Simulation summary

1. Li$_2$AmF$_6$ in No. 162: r²SCAN theoretical band gap with spin-orbit coupling 0.58 eV
2. AcPdIrO6 in P-31c: r²SCAN theoretical band gap with spin-orbit coupling 0.21 eV
3. UNiSi in No. 62: r²SCAN theoretical band gap with spin-orbit coupling 0.00 eV
4. K$_3$Er$_2$BiTe$_6$ in No. 12: HSE (remark: 4f levels left out) theoretical band gap with spin-orbit coupling 1.93 eV, theoretical least direct gap with spin-orbit coupling 1.94 eV
5. AgBiS$_2$ (silver bismuth sulphide) in No. 166: GW (G0W0@r2SCAN) theoretical band gap with spin-orbit coupling 0.77 eV; vs lab value: AgBiS2 (phase not stated): optical gap 0.9 eV (reflectivity)
6. SrCa$_3$IrO$_6$ in No. 5: r²SCAN theoretical band gap with spin-orbit coupling 0.36 eV
7. Na2SmBiS4 in P2/m: HSE (remark: 4f levels left out) theoretical band gap with spin-orbit coupling 2.17 eV, theoretical least direct gap with spin-orbit coupling 2.36 eV
8. Li$_3$Er$_2$BiS$_6$ in No. 12: HSE (remark: 4f levels left out) theoretical band gap with spin-orbit coupling 2.89 eV, theoretical least direct gap with spin-orbit coupling 3.03 eV
9. Al3Np(BO3)4 in C2: r²SCAN theoretical band gap with spin-orbit coupling 1.75 eV
10. PbErCuSe3 in Pnma: HSE (remark: 4f levels left out) theoretical band gap with spin-orbit coupling 1.60 eV, theoretical least direct gap with spin-orbit coupling 1.86 eV
11. La$_{0.875}$Bi$_{0.125}$VO$_4$ in No. 141, substitutionally disordered alloy: HSE theoretical band gap with spin-orbit coupling 4.54 eV
12. Li$_3$SmBi$_2$S$_6$ in No. 12: HSE (remark: 4f levels left out) theoretical band gap with spin-orbit coupling 2.02 eV, theoretical least direct gap with spin-orbit coupling 2.36 eV
13. 2H delafossite silver indium oxide: GW (G0W0@r2SCAN) theoretical band gap with spin-orbit coupling 2.00 eV; vs lab value: AgInO2 (R-3m): band gap 2.0 eV
14. LaPuO$_2$Br$_2$ in No. 99: r2SCAN+rVV10 theoretical band gap with spin-orbit coupling 0.12 eV
15. CeHf$_7$O$_{16}$ in No. 1: GW (G0W0@r2SCAN) theoretical band gap with spin-orbit coupling 3.82 eV
16. Sr$_2$NpTiO$_6$ in No. 12: r²SCAN theoretical band gap with spin-orbit coupling 1.20 eV
17. RbIr(PO$_4$)$_2$ in No. 148: r²SCAN theoretical band gap with spin-orbit coupling 0.10 eV
18. Rb3NpTi2O8 in P-3m1: r²SCAN theoretical band gap with spin-orbit coupling 0.58 eV
19. Li$_3$DyBi$_2$S$_6$ in No. 12: r²SCAN (remark: 4f levels left out) theoretical band gap with spin-orbit coupling 1.68 eV, theoretical least direct gap with spin-orbit coupling 2.03 eV
20. PbTmCuSe$_3$ in No. 62: HSE (remark: 4f levels left out) theoretical band gap with spin-orbit coupling 1.57 eV, theoretical least direct gap with spin-orbit coupling 1.86 eV
21. K$_3$HoBi$_2$Se$_6$ in No. 12: r2SCAN+rVV10 (remark: 4f levels left out) theoretical band gap with spin-orbit coupling 1.60 eV, theoretical least direct gap with spin-orbit coupling 1.69 eV
22. PrBi$_2$O$_4$I in No. 123: HSE (remark: 4f levels left out) theoretical band gap with spin-orbit coupling 1.62 eV, theoretical least direct gap with spin-orbit coupling 1.83 eV
23. TlPbDyCl$_6$ in No. 163: HSE (remark: 4f levels left out) theoretical band gap with spin-orbit coupling 4.24 eV, theoretical least direct gap with spin-orbit coupling 4.27 eV
24. ErBi$_2$O$_4$I in No. 123: HSE (remark: 4f levels left out) theoretical band gap with spin-orbit coupling 1.78 eV, theoretical least direct gap with spin-orbit coupling 2.04 eV